indium(II) sulfide, two-dimensional (2D) nanosheet, bilayer, parallel stacking, S over S / r2SCAN+rVV10 / electron affinity 4.50 eV
In$_{2}$MnNi in P4/mmm / PBE+D2 / net magnetic moment 0.81 μB/atom
Li$_{2}$VS$_{2}$ in Fmm2 / DFT-PBEsol / density of states within about 0.4 eV of the Fermi level 0.510 states/eV per atom / spin polarisation near the Fermi level 25.78 % / largest spin moment on one atom 1.507 μB
Hf$_{2}$CN in R$\bar{3}$m / DFT (r2SCAN) / volume 12.0 Å³/atom
Mn$_{2}$FePdNi$_{4}$ in P$\bar{4}$m2, 1/1 superlattice / revPBE / net magnetic moment 1.47 μB/atom
FeWSi$_{2}$ in Amm2 / MACE-MPA-0 (machine-learned potential) / formation energy -0.07 eV/atom
Co$_{2}$NiPtGe$_{2}$Si$_{2}$ in P4mm, 2/2 superlattice / DFT-PBEsol / net magnetic moment 0.03 μB/atom
molybdenum mononitride in P6$_{3}$/mmc / DFT-PBE (remark: doubtful: it includes the strain energy of another functional's geometry) / formation energy -0.39 eV/atom; vs experimental value: MoN (phase not stated): formation enthalpy = -17 kcal/mol